{"compound": "spinel MnGa₂O₄", "method": "r2SCAN", "largest atomic spin magnetic moment [Bohr magnetons]": 4.466, "lab value": "ordered moment 3.6 μB (cubic, for Mn, 4.2 K)"}